## monoclinic HfO2(001)/amorphous SiO2 stack, Si atom (bonded to 4 O at 1.56 to 1.79 Å; 3.5 Å from the defect's centre; 2.9 Å into the amorphous SiO2 from the interface) at an O vacancy (charge +2; 3.4 Å into the amorphous SiO2 from the interface) in a stack
HSE06 ΔSCF results
remark: atoms' shifts narrowly missed their lab check; one small model of the interface; atoms move off their sites; the frozen core made Si's shifts 12% too large in test molecules
core-level Si 2p binding-energy shift (relative to the mean line inside the amorphous SiO2 without the defect): 1.39 eV

## Si0.5Ge0.5 grown pseudomorphically on Si(001), Si atom (bonded to 1 H at 1.61 Å, 1 Si at 2.31 Å and 3 Ge at 2.36 to 2.62 Å; bonded to the added H; 8.0 Å into the Si0.5Ge0.5 from the other interface) at interstitial H (charge -1; 7.9 Å into the Si0.5Ge0.5 from the interface) in a stack
r2SCAN ΔSCF on HSE06 geometries results
remark: atoms' shifts narrowly missed their lab check; one small model of the interface; the frozen core made Si's shifts 12% too large in test molecules
core-level Si 2p binding-energy shift (relative to the mean line inside the Si0.5Ge0.5 without the defect): -0.43 eV

## Al0.25Ga0.75N with Si3N4 films on its polar faces, Si atom (bonded to 3 N at 1.76 to 1.86 Å and 1 Si at 2.48 Å; 1.8 Å from the defect's centre; 4.7 Å into the amorphous Si3N4 from the interface at the metal face (0001) of Al0.25Ga0.75N) at an N vacancy (charge -1; 5.3 Å into the amorphous Si3N4 from the interface at the N face (000-1) of Al0.25Ga0.75N) in a stack
PBEsol ΔSCF on HSE06 geometries results
remark: atoms' shifts narrowly missed their lab check; one small model of the interface; the frozen core made Si's shifts 12% too large in test molecules
core-level Si 2p binding-energy shift (relative to the same atom without the defect): -1.90 eV
initial-state part of the Si 2p shift (relative to the same atom without the defect): -1.53 eV
final-state (screening) part of the Si 2p shift (relative to the same atom without the defect): -0.37 eV

## Al2O3 on Si(001), Si atom (bonded to 4 Si at 2.35 to 2.36 Å; 5.8 Å from the defect's centre; 7.2 Å into the Si from the interface) at interstitial H (charge -1; 7.4 Å into the Si from the interface) in a stack
r2SCAN ΔSCF on HSE06 geometries results
remark: atoms' shifts narrowly missed their lab check; one small model of the interface; the frozen core made Si's shifts 12% too large in test molecules
core-level Si 2p binding-energy shift (relative to the same atom without the defect): -0.27 eV

## SiO2/4H-SiC(11-20), Si atom (bonded to 4 O at 1.61 to 1.62 Å; 3.6 Å from the defect's centre; 3.3 Å into the amorphous SiO2 from the other interface) at interstitial C (charge 0; 4.7 Å into the amorphous SiO2 from the interface) in a stack
PBEsol ΔSCF on HSE06 geometries results
remark: atoms' shifts narrowly missed their lab check; one small model of the interface; the frozen core made Si's shifts 12% too large in test molecules
core-level Si 2p binding-energy shift (relative to the same atom without the defect): 0.06 eV
initial-state part of the Si 2p shift (relative to the same atom without the defect): 0.10 eV
final-state (screening) part of the Si 2p shift (relative to the same atom without the defect): -0.04 eV

## simulation model 2 of a non-crystalline SiO2 layer over non-crystalline InGaZnO4, Si atom (bonded to 3 O at 1.63 to 1.64 Å and 1 N at 1.70 Å; bonded to the added N; 5.7 Å into the amorphous SiO2 from the other interface) at an O vacancy with added NH (charge 0; 6.3 Å into the amorphous SiO2 from the interface) in a stack
HSE06 ΔSCF results
remark: atoms' shifts narrowly missed their lab check; one small model of the interface; the frozen core made Si's shifts 12% too large in test molecules
core-level Si 2p binding-energy shift (relative to the mean line inside the amorphous SiO2 without the defect): -0.15 eV

## h-BN, Si_B–O_N pair, at the measured lattice, charge 0, atom: Si with 2 N at 1.75 Å and 1 O at 1.91 Å, part of the defect
r2SCAN ΔSCF results
remark: such values missed their lab check; the frozen core may make Si's shifts 10 to 20% too large
core-level Si 2p binding-energy shift (relative to Si on B's site at charge +1): -2.59 eV
initial-state part of the Si 2p shift (relative to Si on B's site at charge +1): -2.51 eV
final-state (screening) part of the Si 2p shift (relative to Si on B's site at charge +1): -0.08 eV

## HfO2/SiO2/Si0.75Ge0.25(001) (channel strained to Si), Si atom (bonded to 1 H at 1.48 Å, 2 Si at 2.35 Å and 1 Ge at 2.39 Å; bonded to the added H; 1.5 Å into the Si0.75Ge0.25 from the Si0.75Ge0.25/SiO2 interface at the channel's upper face) at a Si vacancy with added 2 H (charge 0; 2.5 Å into the Si0.75Ge0.25 from the Si0.75Ge0.25/SiO2 interface at the channel's upper face) in a stack
HSE06 ΔSCF results
remark: atoms' shifts narrowly missed their lab check; one small model of the interface; the alloy is an ordered stand-in; the frozen core made Si's shifts 12% too large in test molecules
core-level Si 2p binding-energy shift (relative to the mean line inside the Si0.75Ge0.25 without the defect): -0.19 eV

## TiN(001)/a-SiO2/TiN(001) stack with 1.7 extra O atoms per nm², Si atom (bonded to 1 H at 1.50 Å and 3 O at 1.60 to 1.71 Å; bonded to the added H; 2.6 Å into the amorphous SiO2 from the electrode's outer plane) at H on O's site (2.0 Å into the amorphous SiO2 from the electrode's outer plane) in a stack
PBEsol ΔSCF on r2SCAN geometries results
remark: atoms' shifts narrowly missed their lab check; one small model of the interface; the shift's zero is unsure by a few tenths of an eV; the frozen core made Si's shifts 12% too large in test molecules
core-level Si 2p binding-energy shift (relative to the mean line 3 to 5.5 Å from the metal in the amorphous SiO2 without the defect): -0.77 eV
initial-state part of the Si 2p shift (relative to the mean line 3 to 5.5 Å from the metal in the amorphous SiO2 without the defect): -0.15 eV
final-state (screening) part of the Si 2p shift (relative to the mean line 3 to 5.5 Å from the metal in the amorphous SiO2 without the defect): -0.62 eV

## Si2N2O on Si(001), Si atom (bonded to 2 O at 1.62 to 1.66 Å, 1 N at 1.73 Å and 1 Si at 2.59 Å; 1.3 Å from the defect's centre; 3.3 Å into the amorphous Si2N2O from the interface) at an O vacancy (charge 0; 2.8 Å into the amorphous Si2N2O from the interface) in a stack
HSE06 ΔSCF results
remark: atoms' shifts narrowly missed their lab check; one small model of the interface; the frozen core made Si's shifts 12% too large in test molecules
core-level Si 2p binding-energy shift (relative to the same atom without the defect): -0.74 eV

## SiO2 on Si0.75Ge0.25(001) pseudomorphic to Si, Si atom (bonded to 4 Si at 2.35 to 2.37 Å; 2.4 Å from the defect's centre; 2.0 Å into the Si0.75Ge0.25 from the interface) at a Si vacancy (charge -1; spin moment 1 μB; 3.4 Å into the Si0.75Ge0.25 from the interface) in a stack
r2SCAN ΔSCF on HSE06 geometries results
remark: atoms' shifts narrowly missed their lab check; one small model of the interface; the alloy is an ordered stand-in; the mean of any spin-split line; atoms move off their sites; a bond of the stack has broken; the defect has rebonded away from its first site; the frozen core made Si's shifts 12% too large in test molecules
core-level Si 2p binding-energy shift (relative to the same atom without the defect): -0.49 eV

## SiO2/Si3N4 interface, Si atom (bonded to 4 N at 1.66 to 1.84 Å; 2.9 Å from the defect's centre; 4.5 Å into the amorphous Si3N4 from the other interface) at a Si dangling bond (backed by three N) with Sb in place of the Si (charge 0; 6.6 Å into the amorphous Si3N4 from the interface) in a stack
HSE06 ΔSCF results
remark: atoms' shifts narrowly missed their lab check; one small model of the interface; the frozen core made Si's shifts 12% too large in test molecules
core-level Si 2p binding-energy shift (relative to the same atom without the defect): -0.22 eV

## SiO2 on (001) silicon (model 3), Si atom (bonded to 1 H at 1.69 Å and 4 Si at 2.34 to 2.49 Å; bonded to the added H; 7.8 Å into the Si from the other interface) at interstitial H (charge -1; 8.9 Å into the Si from the interface) in a stack
HSE06 ΔSCF results
remark: atoms' shifts narrowly missed their lab check; one small model of the interface; the frozen core made Si's shifts 12% too large in test molecules
core-level Si 2p binding-energy shift (relative to the mean line inside the Si without the defect): -0.48 eV

## Si4O5N2-on-silicon system with (001) substrate orientation, Si atom (bonded to 2 O at 1.64 to 1.65 Å and 2 Si at 2.28 to 2.32 Å; bonded to the added O; 1.2 Å into the Si from the interface) at interstitial O (charge 0; 0.5 Å into the Si from the interface) in a stack
HSE06 ΔSCF results
remark: atoms' shifts narrowly missed their lab check; one small model of the interface; the frozen core made Si's shifts 12% too large in test molecules
core-level Si 2p binding-energy shift (relative to the same atom without the defect): 0.67 eV

## 4H-SiC, C_Si–C_Si pair, 4H polytype, charge +2, on the Si site with 4 C at 1.88 to 1.89 Å, atom: Si with 4 C at 1.86 to 1.96 Å, 2.9 Å from the defect
PBEsol ΔSCF on r2SCAN geometries results
remark: such values missed their lab check; the frozen core may make Si's shifts 10 to 20% too large
core-level Si 2p binding-energy shift (relative to the same site in the perfect crystal): 0.84 eV
core-level Si 2p binding-energy shift (relative to the mean over Si's sites in the perfect crystal): 0.82 eV